Relaxed structures from a DFT study of interstitial H near the interface of pseudomorphic Ge on Si(001)

They can include metastable forms and reference structures, such as a clean host or a free molecule. Learned potentials proposed many of the starting structures, and made any amorphous part.

A periodic cell (Ge120HSi120, charge -1), relaxed in HSE06:
241
Lattice="12.174 0 0 0 12.174 0 0 0 33.8162" pbc="T T T"
Ge 7.906 0.608 0.698
Ge 11.564 1.824 0.694
Ge 3.04 3.044 0.7
Ge 6.693 4.266 0.698
Ge 10.343 5.479 0.701
Ge 1.822 6.695 0.703
Ge 5.474 7.913 0.705
Ge 9.127 9.13 0.701
Ge 0.603 10.343 0.699
Ge 4.257 11.562 0.701
Ge 3.646 1.215 2.163
Ge 7.304 2.439 2.159
Ge 10.96 3.65 2.159
Ge 2.433 4.87 2.168
Ge 6.083 6.087 2.171
Ge 9.732 7.305 2.169
Ge 1.213 8.52 2.171
Ge 4.865 9.739 2.172
Ge 8.51 10.956 2.165
Ge 12.163 12.169 2.16
Ge 1.816 0.6 3.616
Ge 5.476 1.834 3.614
Ge 9.136 3.039 3.616
Ge 0.605 4.261 3.626
Ge 4.256 5.478 3.632
Ge 7.907 6.699 3.633
Ge 11.559 7.912 3.629
Ge 3.039 9.129 3.633
Ge 6.692 10.343 3.634
Ge 10.335 11.568 3.622
Ge 6.089 0.015 5.075
Ge 9.736 1.22 5.092
Ge 1.21 2.424 5.077
Ge 4.87 3.648 5.089
Ge 8.531 4.862 5.074
Ge -0.001 6.087 5.093
Ge 3.657 7.307 5.097
Ge 7.289 8.517 5.107
Ge 10.938 9.742 5.082
Ge 2.431 10.961 5.089
Ge 3.033 3.03 6.537
Ge 6.709 4.26 6.532
Ge 0.589 10.357 6.536
Ge 4.272 11.574 6.531
Ge 7.909 0.607 6.553
Ge 11.563 1.831 6.554
Ge 10.344 5.478 6.551
Ge 1.824 6.699 6.554
Ge 5.467 7.908 6.583
Ge 9.125 9.124 6.561
Ge 12.168 0.002 8.017
Ge 3.648 1.212 8.011
Ge 7.295 2.436 8.012
Ge 10.945 3.654 8.021
Ge 2.392 4.84 7.995
Ge 6.082 6.054 8.017
Ge 9.729 7.293 8.027
Ge 1.165 8.527 7.998
Ge 4.85 9.762 8.015
Ge 8.513 10.955 8.02
Ge 4.242 5.378 9.425
Ge 2.971 9.204 9.425
Ge 1.819 0.62 9.481
Ge 5.473 1.817 9.481
Ge 9.119 3.039 9.479
Ge 0.58 4.285 9.492
Ge 7.9 6.687 9.484
Ge 11.553 7.894 9.495
Ge 6.69 10.335 9.482
Ge 10.345 11.559 9.481
H 5.379 7.878 9.688
Ge 4.044 7.436 10.63
Ge 9.739 1.215 10.942
Ge 1.216 2.452 10.937
Ge 8.543 4.875 10.946
Ge 10.978 9.743 10.947
Ge 6.097 12.167 10.939
Ge 4.854 3.626 10.96
Ge 0.081 6.122 10.988
Ge 7.321 8.521 10.951
Ge 2.412 10.974 10.958
Ge 2.056 6.773 12.275
Ge 7.915 0.609 12.408
Ge 11.568 1.828 12.402
Ge 3.025 3.055 12.43
Ge 6.697 4.274 12.396
Ge 10.385 5.491 12.395
Ge 9.153 9.135 12.401
Ge 0.614 10.333 12.432
Ge 4.266 11.559 12.399
Ge 5.526 7.93 12.469
Ge 2.406 4.933 13.831
Ge 1.234 8.456 13.832
Ge 12.169 -0.001 13.868
Ge 3.644 1.211 13.863
Ge 7.299 2.443 13.86
Ge 10.961 3.659 13.864
Ge 6.084 6.075 13.896
Ge 9.753 7.307 13.866
Ge 4.858 9.749 13.896
Ge 8.529 10.953 13.867
Ge 1.823 0.605 15.329
Ge 5.473 1.827 15.32
Ge 9.13 3.048 15.319
Ge 0.621 4.265 15.317
Ge 4.236 5.464 15.323
Ge 7.925 6.692 15.327
Ge 11.581 7.915 15.321
Ge 3.015 9.127 15.325
Ge 6.698 10.356 15.33
Ge 10.346 11.57 15.332
Ge 6.09 0.007 16.793
Ge 9.738 1.224 16.792
Ge 1.217 2.438 16.788
Ge 4.864 3.651 16.791
Ge 8.529 4.87 16.795
Ge 0.002 6.086 16.789
Ge 3.653 7.304 16.785
Ge 7.306 8.521 16.788
Ge 10.958 9.736 16.789
Ge 2.428 10.953 16.795
Si 7.914 0.615 18.199
Si 11.566 1.829 18.196
Si 3.042 3.04 18.198
Si 6.695 4.261 18.192
Si 10.354 5.478 18.198
Si 1.828 6.695 18.193
Si 5.478 7.913 18.191
Si 9.13 9.132 18.194
Si 0.603 10.349 18.2
Si 4.26 11.565 18.192
Si 12.169 0.001 19.55
Si 3.651 1.215 19.549
Si 7.304 2.439 19.55
Si 2.435 4.87 19.547
Si 6.087 6.088 19.545
Si 9.739 7.305 19.547
Si 1.216 8.52 19.547
Si 4.87 9.739 19.545
Si 8.52 10.958 19.547
Si 10.959 3.653 19.551
Si 1.824 0.608 20.906
Si 5.477 1.827 20.905
Si 9.131 3.046 20.907
Si 0.61 4.261 20.907
Si 4.261 5.478 20.904
Si 7.912 6.696 20.904
Si 11.564 7.913 20.906
Si 3.043 9.131 20.903
Si 6.694 10.349 20.904
Si 10.345 11.566 20.907
Si 6.085 0.001 22.262
Si 9.737 1.218 22.263
Si 1.217 2.434 22.263
Si 4.869 3.653 22.262
Si 8.521 4.871 22.263
Si 12.173 6.087 22.263
Si 3.651 7.305 22.261
Si 7.303 8.522 22.26
Si 10.955 9.739 22.262
Si 2.433 10.956 22.261
Si 7.911 0.609 23.619
Si 11.564 1.826 23.619
Si 3.043 3.044 23.619
Si 6.695 4.261 23.619
Si 10.347 5.479 23.619
Si 1.825 6.696 23.618
Si 5.477 7.913 23.617
Si 9.128 9.13 23.618
Si 0.607 10.348 23.619
Si 4.259 11.566 23.618
Si 12.172 0 24.975
Si 3.65 1.217 24.976
Si 7.302 2.435 24.976
Si 10.954 3.652 24.976
Si 2.433 4.87 24.975
Si 6.085 6.087 24.975
Si 9.737 7.305 24.976
Si 1.216 8.522 24.976
Si 4.868 9.739 24.974
Si 8.52 10.956 24.975
Si 1.824 0.609 26.332
Si 5.476 1.826 26.332
Si 9.128 3.043 26.332
Si 0.606 4.261 26.331
Si 4.259 5.479 26.331
Si 7.911 6.696 26.332
Si 11.563 7.913 26.332
Si 3.042 9.131 26.331
Si 6.694 10.348 26.331
Si 10.346 11.565 26.331
Si 6.085 0 27.689
Si 9.737 1.217 27.689
Si 1.215 2.435 27.689
Si 4.867 3.652 27.689
Si 8.519 4.869 27.689
Si 12.171 6.087 27.689
Si 3.65 7.304 27.688
Si 7.301 8.522 27.688
Si 10.954 9.739 27.688
Si 2.433 10.957 27.689
Si 7.91 0.608 29.045
Si 11.563 1.826 29.045
Si 3.04 3.044 29.045
Si 6.692 4.261 29.045
Si 10.344 5.478 29.045
Si 1.823 6.696 29.045
Si 5.475 7.913 29.045
Si 9.128 9.131 29.044
Si 0.606 10.348 29.045
Si 4.259 11.565 29.045
Si 12.171 0 30.402
Si 3.649 1.217 30.401
Si 7.301 2.435 30.402
Si 10.953 3.652 30.402
Si 2.431 4.87 30.402
Si 6.083 6.087 30.402
Si 9.736 7.304 30.401
Si 1.214 8.521 30.402
Si 4.866 9.739 30.402
Si 8.518 10.956 30.402
Si 1.824 0.607 31.759
Si 5.474 1.827 31.759
Si 9.126 3.043 31.759
Si 0.605 4.261 31.759
Si 4.257 5.479 31.76
Si 7.91 6.697 31.759
Si 11.562 7.912 31.758
Si 3.04 9.129 31.76
Si 6.692 10.347 31.759
Si 10.345 11.564 31.759
Si 6.081 -0.001 33.11
Si 9.734 1.216 33.111
Si 1.216 2.434 33.109
Si 4.866 3.653 33.113
Si 8.519 4.872 33.11
Si 12.17 6.087 33.114
Si 3.649 7.304 33.114
Si 7.3 8.521 33.114
Si 10.952 9.737 33.111
Si 2.431 10.955 33.113

A periodic cell (Ge120HSi120, net moment 1 μB), relaxed in HSE06:
241
Lattice="12.174 0 0 0 12.174 0 0 0 33.8162" pbc="T T T"
Ge 7.916 0.602 0.691
Ge 11.566 1.809 0.683
Ge 3.047 3.034 0.689
Ge 6.7 4.251 0.691
Ge 10.359 5.463 0.683
Ge 1.83 6.685 0.692
Ge 5.482 7.904 0.693
Ge 9.133 9.123 0.689
Ge 0.611 10.338 0.691
Ge 4.264 11.557 0.692
Ge 10.953 3.629 2.146
Ge 9.755 7.292 2.141
Ge 3.655 1.209 2.156
Ge 7.308 2.426 2.159
Ge 2.438 4.857 2.154
Ge 6.091 6.075 2.155
Ge 1.219 8.511 2.155
Ge 4.875 9.73 2.156
Ge 8.525 10.95 2.155
Ge 0.002 12.163 2.155
Ge 1.829 0.599 3.613
Ge 5.481 1.818 3.615
Ge 9.135 3.03 3.62
Ge 0.607 4.228 3.597
Ge 4.265 5.463 3.614
Ge 7.936 6.672 3.594
Ge 11.568 7.903 3.613
Ge 3.049 9.115 3.61
Ge 6.702 10.34 3.613
Ge 10.351 11.556 3.615
Ge 12.16 6.05 5.045
Ge 7.341 8.5 5.043
Ge 9.745 1.205 5.083
Ge 1.219 2.419 5.081
Ge 4.871 3.639 5.083
Ge 8.526 4.858 5.078
Ge 3.657 7.29 5.073
Ge 10.958 9.731 5.077
Ge 2.439 10.944 5.068
Ge 6.094 12.167 5.075
Ge 7.915 0.601 6.542
Ge 11.57 1.815 6.548
Ge 3.046 3.022 6.545
Ge 6.701 4.247 6.541
Ge 10.351 5.47 6.54
Ge 1.816 6.637 6.497
Ge 5.525 7.872 6.493
Ge 9.135 9.124 6.542
Ge 0.615 10.348 6.532
Ge 4.26 11.559 6.528
Ge 1.165 8.457 7.928
Ge 4.957 9.718 7.924
Ge 3.666 1.199 8.013
Ge 7.313 2.426 8.007
Ge 10.957 3.646 8.007
Ge 2.437 4.851 8.004
Ge 6.096 6.073 8.004
Ge 9.745 7.3 8.006
Ge 8.519 10.95 8.007
Ge 12.168 12.157 8.014
Ge 3.158 8.803 9.195
Ge 1.804 0.67 9.46
Ge 5.49 1.814 9.47
Ge 9.132 3.045 9.474
Ge 0.598 4.285 9.469
Ge 4.275 5.436 9.462
Ge 7.919 6.688 9.469
Ge 11.564 7.919 9.478
Ge 6.701 10.334 9.48
Ge 10.337 11.574 9.475
H 2.739 10.044 10.206
Ge 9.733 1.224 10.943
Ge 1.203 2.477 10.949
Ge 4.879 3.628 10.944
Ge 8.52 4.868 10.938
Ge 12.162 6.099 10.942
Ge 7.315 8.512 10.937
Ge 10.951 9.752 10.931
Ge 6.088 12.167 10.933
Ge 3.674 7.242 10.953
Ge 2.32 11.283 11.219
Ge 7.907 0.612 12.406
Ge 11.555 1.839 12.407
Ge 3.041 3.062 12.408
Ge 6.695 4.266 12.405
Ge 10.339 5.487 12.405
Ge 1.812 6.713 12.4
Ge 5.484 7.929 12.399
Ge 9.133 9.136 12.405
Ge 0.521 10.367 12.488
Ge 4.314 11.629 12.485
Ge 12.128 0.04 13.917
Ge 3.662 1.275 13.913
Ge 7.301 2.442 13.871
Ge 10.951 3.665 13.871
Ge 2.432 4.89 13.867
Ge 6.082 6.097 13.865
Ge 9.737 7.311 13.87
Ge 1.218 8.526 13.884
Ge 4.864 9.738 13.88
Ge 8.518 10.962 13.87
Ge 1.821 0.622 15.336
Ge 9.126 3.054 15.332
Ge 0.607 4.272 15.327
Ge 4.259 5.494 15.33
Ge 7.908 6.708 15.328
Ge 11.558 7.919 15.335
Ge 3.039 9.142 15.342
Ge 6.694 10.356 15.333
Ge 5.491 1.862 15.364
Ge 10.312 11.586 15.366
Ge 6.084 0.01 16.801
Ge 9.717 1.24 16.819
Ge 1.213 2.449 16.8
Ge 4.87 3.683 16.816
Ge 8.516 4.882 16.795
Ge 12.171 6.094 16.799
Ge 3.65 7.314 16.801
Ge 7.301 8.531 16.799
Ge 10.95 9.747 16.801
Ge 2.43 10.971 16.803
Si 7.898 0.621 18.216
Si 11.56 1.837 18.204
Si 3.039 3.056 18.205
Si 6.697 4.282 18.212
Si 10.343 5.486 18.2
Si 1.822 6.704 18.203
Si 5.476 7.924 18.203
Si 9.127 9.137 18.204
Si 0.604 10.356 18.202
Si 4.258 11.576 18.204
Si 12.17 0.009 19.553
Si 3.648 1.228 19.553
Si 7.293 2.449 19.561
Si 10.952 3.662 19.555
Si 2.431 4.879 19.556
Si 6.086 6.103 19.561
Si 9.736 7.311 19.555
Si 1.214 8.53 19.553
Si 4.866 9.749 19.554
Si 8.518 10.964 19.556
Si 1.823 0.616 20.909
Si 5.471 1.836 20.915
Si 9.126 3.051 20.912
Si 0.605 4.269 20.912
Si 4.258 5.486 20.912
Si 7.913 6.706 20.916
Si 11.563 7.919 20.91
Si 3.041 9.137 20.909
Si 6.693 10.355 20.912
Si 10.346 11.572 20.911
Si 6.084 0.007 22.266
Si 9.736 1.223 22.266
Si 1.214 2.441 22.266
Si 4.864 3.66 22.27
Si 8.519 4.875 22.268
Si 12.171 6.093 22.267
Si 3.649 7.311 22.267
Si 7.303 8.53 22.269
Si 10.955 9.745 22.266
Si 2.432 10.963 22.265
Si 7.911 0.612 23.621
Si 11.563 1.83 23.621
Si 3.039 3.048 23.623
Si 6.693 4.264 23.622
Si 10.346 5.482 23.622
Si 1.824 6.7 23.622
Si 5.477 7.917 23.622
Si 9.13 9.136 23.622
Si 0.608 10.352 23.621
Si 4.259 11.569 23.621
Si 12.172 0.003 24.976
Si 3.65 1.22 24.976
Si 7.303 2.437 24.977
Si 10.955 3.655 24.977
Si 2.432 4.873 24.978
Si 6.085 6.09 24.977
Si 9.738 7.308 24.978
Si 1.216 8.525 24.977
Si 4.868 9.742 24.977
Si 8.521 10.96 24.978
Si 1.825 0.609 26.331
Si 5.478 1.826 26.331
Si 9.13 3.044 26.332
Si 0.607 4.262 26.333
Si 4.26 5.479 26.332
Si 7.912 6.696 26.332
Si 11.565 7.914 26.332
Si 3.043 9.131 26.332
Si 6.695 10.348 26.332
Si 10.348 11.567 26.333
Si 6.087 -0.001 27.687
Si 9.739 1.217 27.687
Si 1.217 2.434 27.687
Si 4.87 3.651 27.686
Si 8.522 4.869 27.687
Si -0.001 6.087 27.688
Si 3.652 7.304 27.688
Si 7.304 8.521 27.686
Si 10.956 9.739 27.687
Si 2.434 10.956 27.687
Si 7.914 0.605 29.041
Si 11.566 1.823 29.042
Si 3.046 3.04 29.041
Si 6.697 4.258 29.041
Si 10.348 5.476 29.042
Si 1.827 6.693 29.042
Si 5.479 7.91 29.042
Si 9.131 9.127 29.041
Si 0.61 10.345 29.042
Si 4.261 11.562 29.042
Si 3.653 1.213 30.397
Si 7.305 2.431 30.397
Si 10.958 3.649 30.397
Si 2.438 4.865 30.396
Si 6.088 6.083 30.398
Si 9.74 7.301 30.398
Si 1.219 8.518 30.398
Si 4.87 9.736 30.398
Si 8.521 10.951 30.396
Si 0.001 12.17 30.397
Si 0.613 4.253 31.75
Si 1.828 0.602 31.753
Si 5.48 1.82 31.753
Si 9.132 3.038 31.752
Si 4.264 5.472 31.754
Si 7.915 6.69 31.754
Si 11.567 7.907 31.754
Si 3.045 9.124 31.755
Si 6.697 10.342 31.754
Si 10.348 11.557 31.751
Si 9.738 1.207 33.098
Si 1.22 2.427 33.103
Si 4.873 3.645 33.104
Si 8.525 4.862 33.103
Si 0.007 6.078 33.099
Si 3.655 7.297 33.106
Si 7.306 8.515 33.104
Si 10.958 9.733 33.103
Si 2.437 10.95 33.105
Si 6.089 12.168 33.105

A periodic cell (Ge120HSi120, net moment 1 μB), relaxed in HSE06:
241
Lattice="12.174 0 0 0 12.174 0 0 0 33.8162" pbc="T T T"
Ge 7.904 0.606 0.693
Ge 11.561 1.823 0.69
Ge 3.037 3.044 0.696
Ge 6.692 4.265 0.693
Ge 10.339 5.478 0.699
Ge 1.82 6.694 0.698
Ge 5.472 7.913 0.699
Ge 9.125 9.129 0.695
Ge 0.601 10.342 0.695
Ge 4.255 11.562 0.695
Ge 3.643 1.214 2.156
Ge 7.301 2.437 2.153
Ge 10.954 3.647 2.155
Ge 2.427 4.868 2.164
Ge 6.08 6.086 2.164
Ge 9.727 7.304 2.164
Ge 1.209 8.519 2.164
Ge 4.861 9.738 2.164
Ge 8.506 10.952 2.159
Ge 12.159 12.168 2.154
Ge 1.812 0.6 3.607
Ge 5.473 1.831 3.606
Ge 9.131 3.034 3.612
Ge 0.598 4.261 3.621
Ge 4.253 5.476 3.623
Ge 7.901 6.698 3.627
Ge 11.554 7.91 3.622
Ge 3.034 9.129 3.624
Ge 6.686 10.34 3.628
Ge 10.329 11.567 3.615
Ge 6.087 0.012 5.068
Ge 9.728 1.213 5.088
Ge 1.204 2.422 5.068
Ge 4.867 3.647 5.078
Ge 8.529 4.861 5.066
Ge 12.163 6.086 5.088
Ge 3.651 7.305 5.085
Ge 7.282 8.515 5.103
Ge 10.931 9.741 5.072
Ge 2.426 10.961 5.078
Ge 11.557 1.828 6.545
Ge 3.032 3.021 6.523
Ge 6.709 4.251 6.521
Ge 1.819 6.697 6.542
Ge 0.581 10.363 6.523
Ge 4.265 11.577 6.521
Ge 7.903 0.6 6.553
Ge 10.334 5.479 6.55
Ge 5.456 7.904 6.578
Ge 9.118 9.126 6.554
Ge 12.155 0 8.01
Ge 3.642 1.21 8.004
Ge 7.292 2.432 8.006
Ge 10.937 3.65 8.009
Ge 2.391 4.833 7.975
Ge 6.072 6.042 8.003
Ge 9.703 7.295 8.021
Ge 1.152 8.528 7.975
Ge 4.83 9.761 8.003
Ge 8.495 10.942 8.022
Ge 4.234 5.36 9.415
Ge 2.947 9.208 9.415
Ge 1.811 0.619 9.471
Ge 5.472 1.809 9.473
Ge 9.117 3.039 9.475
Ge 0.587 4.264 9.472
Ge 7.875 6.695 9.495
Ge 11.537 7.91 9.476
Ge 6.667 10.318 9.493
Ge 10.33 11.561 9.477
H 5.309 7.859 9.771
Ge 3.982 7.415 10.639
Ge 9.738 1.219 10.939
Ge 1.222 2.448 10.935
Ge 8.559 4.882 10.937
Ge 0.076 6.12 10.931
Ge 10.966 9.746 10.941
Ge 6.094 12.165 10.939
Ge 4.876 3.624 10.953
Ge 7.308 8.52 10.985
Ge 2.412 10.98 10.953
Ge 1.972 6.746 12.344
Ge 7.915 0.609 12.407
Ge 11.572 1.828 12.399
Ge 3.045 3.044 12.418
Ge 6.719 4.274 12.4
Ge 10.405 5.498 12.404
Ge 9.151 9.141 12.415
Ge 0.606 10.351 12.419
Ge 4.264 11.562 12.4
Ge 5.501 7.922 12.497
Ge 2.448 4.902 13.846
Ge 1.244 8.506 13.846
Ge 12.172 0.006 13.872
Ge 3.653 1.211 13.869
Ge 7.309 2.442 13.863
Ge 10.973 3.657 13.862
Ge 6.096 6.066 13.903
Ge 9.762 7.312 13.867
Ge 4.857 9.761 13.904
Ge 8.531 10.962 13.873
Ge 1.828 0.61 15.332
Ge 5.484 1.826 15.326
Ge 9.14 3.05 15.323
Ge 0.624 4.271 15.321
Ge 4.26 5.462 15.345
Ge 7.936 6.697 15.335
Ge 11.587 7.912 15.327
Ge 3.029 9.141 15.347
Ge 6.707 10.356 15.338
Ge 10.351 11.574 15.337
Ge 6.096 0.008 16.799
Ge 9.746 1.228 16.797
Ge 1.228 2.443 16.791
Ge 4.875 3.642 16.804
Ge 8.537 4.87 16.798
Ge 0.013 6.089 16.795
Ge 3.66 7.306 16.794
Ge 7.314 8.524 16.795
Ge 10.969 9.742 16.792
Ge 2.431 10.966 16.808
Si 7.921 0.617 18.203
Si 11.574 1.834 18.198
Si 3.048 3.041 18.206
Si 6.705 4.262 18.199
Si 10.36 5.48 18.202
Si 1.836 6.698 18.202
Si 5.486 7.915 18.198
Si 9.141 9.134 18.197
Si 0.609 10.353 18.208
Si 4.268 11.569 18.201
Si 8.528 10.96 19.55
Si 0.001 0.006 19.554
Si 3.657 1.217 19.557
Si 7.311 2.44 19.555
Si 10.966 3.655 19.555
Si 2.441 4.871 19.554
Si 6.094 6.088 19.55
Si 9.746 7.308 19.551
Si 1.222 8.523 19.553
Si 4.875 9.741 19.55
Si 1.829 0.609 20.911
Si 5.483 1.829 20.91
Si 9.137 3.047 20.91
Si 0.616 4.263 20.912
Si 4.268 5.48 20.909
Si 7.919 6.698 20.907
Si 11.57 7.915 20.91
Si 3.049 9.132 20.908
Si 6.701 10.35 20.907
Si 10.351 11.569 20.91
Si 6.091 0.001 22.264
Si 9.742 1.22 22.267
Si 1.221 2.436 22.267
Si 4.873 3.654 22.266
Si 8.526 4.873 22.265
Si 0.003 6.089 22.267
Si 3.656 7.306 22.264
Si 7.308 8.524 22.263
Si 10.96 9.741 22.265
Si 2.438 10.957 22.266
Si 7.915 0.61 23.622
Si 11.568 1.828 23.622
Si 3.047 3.045 23.622
Si 6.699 4.263 23.621
Si 10.351 5.48 23.622
Si 1.83 6.697 23.621
Si 5.482 7.915 23.62
Si 9.133 9.132 23.62
Si 0.611 10.349 23.621
Si 4.264 11.567 23.62
Si 0.001 0.001 24.977
Si 3.654 1.218 24.977
Si 7.305 2.436 24.977
Si 10.957 3.653 24.978
Si 2.436 4.871 24.977
Si 6.088 6.088 24.976
Si 9.74 7.306 24.977
Si 1.219 8.522 24.977
Si 4.871 9.74 24.976
Si 8.523 10.957 24.977
Si 1.827 0.609 26.333
Si 5.479 1.827 26.333
Si 9.131 3.044 26.333
Si 0.609 4.262 26.332
Si 4.262 5.479 26.332
Si 7.914 6.697 26.332
Si 11.566 7.914 26.333
Si 3.044 9.131 26.332
Si 6.696 10.349 26.332
Si 10.349 11.566 26.332
Si 6.086 0 27.688
Si 9.738 1.217 27.689
Si 1.216 2.435 27.689
Si 4.868 3.653 27.689
Si 8.52 4.87 27.688
Si 12.172 6.087 27.689
Si 3.651 7.305 27.688
Si 7.303 8.522 27.688
Si 10.956 9.74 27.688
Si 2.434 10.957 27.689
Si 7.911 0.609 29.044
Si 11.564 1.826 29.044
Si 3.041 3.044 29.045
Si 6.693 4.261 29.044
Si 10.345 5.478 29.044
Si 1.824 6.696 29.044
Si 5.476 7.913 29.044
Si 9.129 9.131 29.043
Si 0.608 10.348 29.044
Si 4.26 11.565 29.044
Si 12.171 -0.001 30.4
Si 3.649 1.217 30.399
Si 7.3 2.435 30.4
Si 10.953 3.651 30.4
Si 2.431 4.87 30.401
Si 6.083 6.087 30.4
Si 9.736 7.304 30.399
Si 1.214 8.521 30.4
Si 4.866 9.738 30.4
Si 8.518 10.955 30.4
Si 1.824 0.607 31.756
Si 5.473 1.827 31.757
Si 9.126 3.043 31.757
Si 0.604 4.261 31.758
Si 4.257 5.479 31.758
Si 7.909 6.697 31.756
Si 11.561 7.911 31.756
Si 3.039 9.129 31.757
Si 6.692 10.347 31.756
Si 10.344 11.564 31.756
Si 9.732 1.215 33.107
Si 1.214 2.433 33.106
Si 4.864 3.652 33.109
Si 8.517 4.871 33.106
Si 12.167 6.086 33.111
Si 3.647 7.304 33.111
Si 7.298 8.521 33.11
Si 10.95 9.736 33.107
Si 2.429 10.954 33.109
Si 6.08 12.173 33.106
